First-principles data

According to r²SCAN+rVV10, the initially bare rutile SnO2(110) surface at HF coverage of 0.8 nm⁻² (surface unit cell of 1.29 nm²) (remark: from a provisional projection; sensitive to the slab's thickness) has a bond-averaged F-Sn ICOHP for added F atoms with Sn coordination number 1 of -5.35 eV and an ICOBI bond index of the F–Sn bonds, averaged over added F with Sn coordination number 1 of 0.51.